{"compound": "near-interface V_O in a Hf0.5Zr0.5O2/SiO2/Si(001) heterostructure", "system": "4.7 Å into the amorphous Hf0.5Zr0.5O2 from interface 3, the second interface of SiO2 with Hf0.5Zr0.5O2, at a site bonded to 2 Hf + 1 Zr", "method": "HSE06 hybrid DFT", "remark": "one site in one model; one charge is only metastable; the glass itself may hold the carrier; includes a wider rearrangement of the stack; not converged with the cell's size; a lower structure may be missing; this method missed its lab check", "+2/+1 trap level above the silicon valence band edge [eV]": 1.40, "(+2/+1) charge transition level below the CBM of Si [eV]": -0.27, "thermodynamic transition level ε(+2/+1) relative to the valence band maximum of amorphous Hf0.5Zr0.5O2 [eV]": 4.62, "E_CBM(a-Hf0.5Zr0.5O2) − ε(+2/+1) [eV]": 0.69, "thermodynamic transition level ε(+2/+1) relative to the valence band maximum of amorphous SiO2 [eV]": 5.26, "E_CBM(a-SiO2) − ε(+2/+1) [eV]": 2.21}
{"compound": "•Si≡Si_3 centre near the interface of Si(001)/SiO2/HfO2", "system": "0.7 Å into the Si from interface 4, the lower (001) face of Si against SiO2", "method": "r2SCAN meta-GGA", "remark": "one site in one model; one charge is only metastable; a lower electronic state wasn't relaxed; the same calculation in HSE06 failed its lab check", "+1/0 trap level above the silicon valence band edge [eV]": -0.21}
{"compound": "a Si vacancy near the interface of SiO2 on Si(110)", "system": "4.7 Å into the Si from interface 1, at a site bonded to 4 Si", "method": "r2SCAN meta-GGA", "remark": "one site in one model; the same calculation in HSE06 missed its lab check", "0/-1 trap level above the silicon valence band edge [eV]": 0.48}
{"compound": "interstitial H near the interface of Si4O5N2 on Si(001)", "system": "4.3 Å into the amorphous Si4O5N2 from interface 1, bonded to 1 N at charge +1, bonded to 1 Si at charge -1", "method": "r2SCAN meta-GGA", "remark": "one site in one model; the same calculation in HSE06 missed its lab check", "+1/-1 trap level above the silicon valence band edge [eV]": 0.33}
{"compound": "Si dangling bond (backed by two Si and one O) with P in place of the Si near the interface of HfO2 on Si(001)", "system": "0.5 Å into the Si from interface 1, the upper (001) face of Si against HfO2", "method": "HISS", "remark": "one site in one model; the same calculation in HSE06 missed its lab check", "0/-2 trap level above the silicon valence band edge [eV]": 1.28}
{"compound": "vacant Si site near the boundary between Si3N4 and a Si(001) substrate", "system": "2.5 Å into the Si from interface 2, at a site bonded to 4 Si", "method": "r2SCAN meta-GGA", "remark": "one site in one model; one charge is only metastable; includes a wider rearrangement of the stack; not converged with the cell's size; the same calculation in HSE06 missed its lab check", "0/-1 trap level above the silicon valence band edge [eV]": 0.81}